Calculated properties

DFT (r2SCAN) gives a Zn atom (neighbours O at 1.91, 1.99 and 1.99 Å; H at 1.76 Å; nearest metal In at 2.93 Å; 1.76 Å from the defect) at an O vacancy with one H 3.3 Å away (charge 0; as H on metal; the missing O was bonded to 1 In, 1 Ga and 1 Zn; the metals nearest to the vacant site are In at 1.7 Å, Zn at 2.1 Å, In at 2.2 Å, Ga at 3.4 Å and In at 3.5 Å) in a-InGaZnO (In:Ga:Zn = 2:1:2) (remark: not checked against measurements; a learned potential made the glass; the isotropic part lacks core polarization; this form is never the stable one in HSE06) a zinc-67 isotropic hyperfine constant of -10.4 MHz, a ⁶⁷Zn hyperfine principal value (smallest in magnitude) of -8.5 MHz, an intermediate-magnitude principal value of the ⁶⁷Zn hyperfine tensor of -10.0 MHz and a ⁶⁷Zn hyperfine coupling Azz (largest-magnitude principal value) of -12.7 MHz.
LAK on r2SCAN geometries predicts that a Zn atom (neighbours O at 1.87, 1.91 and 2.06 Å; nearest metal Ga at 2.66 Å; 1.68 Å from the defect) at an O vacancy with one H 3.4 Å away (charge 0; as H on metal; the missing O was bonded to 1 Ga and 3 Zn; the metals nearest to the vacant site are Zn at 1.7 Å, Ga at 1.8 Å, Zn at 2.0 Å, In at 3.2 Å and Ga at 3.5 Å) in amorphous In-Ga-Zn oxide (In:Ga:Zn = 3:2:1) (remark: not checked against measurements; a learned potential made the glass; the isotropic part lacks core polarization; this form is never the stable one in HSE06) has a zinc-67 isotropic hyperfine constant of 142 MHz, a ⁶⁷Zn hyperfine principal value (smallest in magnitude) of 128 MHz, an intermediate-magnitude principal value of the ⁶⁷Zn hyperfine tensor of 134 MHz and a ⁶⁷Zn hyperfine coupling Azz (largest-magnitude principal value) of 163 MHz.
LAK on r2SCAN geometries gives a Zn atom (neighbours O at 1.95, 2.01, 2.03 and 2.15 Å; nearest metal Zn at 2.73 Å; 5.11 Å from the defect) at an O vacancy holding one H (charge 0; as H on metal; the missing O was bonded to 2 Ga and 1 Zn; nearest metals Ga at 1.7 Å, Zn at 2.0 Å, Ga at 2.9 Å, Zn at 3.0 Å and Zn at 3.3 Å) in amorphous GaZnO_x (Ga/Zn = 1/5) (remark: not checked against measurements; a learned potential made the glass; it may ionize in a larger cell; the isotropic part lacks core polarization; this form is never the stable one in HSE06) a zinc-67 isotropic hyperfine constant of 14.1 MHz, a ⁶⁷Zn hyperfine principal value (smallest in magnitude) of 13.7 MHz, an intermediate-magnitude principal value of the ⁶⁷Zn hyperfine tensor of 13.8 MHz and a ⁶⁷Zn hyperfine coupling Azz (largest-magnitude principal value) of 14.8 MHz.
HSE06 on r2SCAN geometries gives a Zn atom (neighbours O at 1.96, 2.00, 2.01 and 2.06 Å; nearest metal In at 3.00 Å; 5.05 Å from the defect) at an O vacancy holding one H (charge 0; as H on metal; the missing O was bonded to 2 In and 1 Ga; nearest metals Ga at 1.9 Å, In at 2.3 Å, In at 2.4 Å, In at 2.9 Å and Ga at 3.2 Å) in a-InGaZnO₄ (low density, 5.24 g/cc) (remark: not checked against measurements; a learned potential made the glass; the isotropic part lacks core polarization; this form is never the stable one in HSE06) a zinc-67 isotropic hyperfine constant of 27.4 MHz, a ⁶⁷Zn hyperfine principal value (smallest in magnitude) of 26.2 MHz, an intermediate-magnitude principal value of the ⁶⁷Zn hyperfine tensor of 26.4 MHz and a ⁶⁷Zn hyperfine coupling Azz (largest-magnitude principal value) of 29.7 MHz.